## Fe3Pd4 (space group C2/m), (112) surface
DFT (r2SCAN) results
vacuum work function: 4.71 eV

## Cu1 Ga3 Ta2(21-30) surface (space group P63/mmc)
DFT (r2SCAN) results
vacuum work function: 4.35 eV

## C1 Cr2 Mo1(131) surface (space group Cmcm), no spin
DFT (r2SCAN) results
vacuum work function: 4.39 eV

## Sr2BiO4 (space group Pbam), (130) surface
DFT (r2SCAN) results
vacuum work function: 4.52 eV

## MnNiSi (space group Pnma), (013) surface
DFT (r2SCAN) results
vacuum work function: 4.60 eV

## Mo1 Nb3(111) surface (space group P4/mmm)
DFT (r2SCAN) results
vacuum work function: 3.93 eV

## rock-salt TiC(100) surface (space group Fm-3m)
DFT-PBEsol results
vacuum work function: 4.64 eV
measured: work function 3.8 eV ((100) face)

## Cu1 Ga3 Zr2(010) surface (space group Cm)
DFT (r2SCAN) results
vacuum work function: 4.39 eV